Ni₅Fe₂Mn (No. 21)
functional: DFT-PBEsol
largest Mn–ligand distance in the first coordination shell: 2.545 Å

CoIrMn₂ (No. 12), (001) biaxial strain, ε = +1%
functional: DFT-PBEsol
remark: not the ground state
largest Mn–ligand distance in the first coordination shell: 2.633 Å
(001) out-of-plane strain: -0.823 %

VMn₂BiO₇ (No. 8), (001) biaxial strain, ε = -1%
functional: DFT-PBE
largest Mn–ligand distance in the first coordination shell: 2.182 Å
(001) out-of-plane strain: 0.730 %

MnNbB₄ (No. 47), +1.5% strain applied along the [010] axis
functional: DFT-PBEsol
largest Mn–ligand distance in the first coordination shell: 2.363 Å
average transverse strain: -0.270 %

FeMn₂Ge (No. 40), -4.5% strain applied along the [001] axis
functional: DFT-PBE
largest Mn–ligand distance in the first coordination shell: 2.666 Å
average transverse strain: 1.222 %

MnCuO₂ (No. 2)
functional: DFT-PBEsol
largest Mn–ligand distance in the first coordination shell: 1.926 Å

MnVBe (No. 40), (001) biaxial strain, ε = +0.5%
functional: DFT-PBEsol
largest Mn–ligand distance in the first coordination shell: 2.668 Å
(001) out-of-plane strain: -0.365 %

Ni₂FeMn (No. 47), (001) biaxial strain, ε = +1%
functional: DFT-PBEsol
largest Mn–ligand distance in the first coordination shell: 2.515 Å
(001) out-of-plane strain: -0.559 %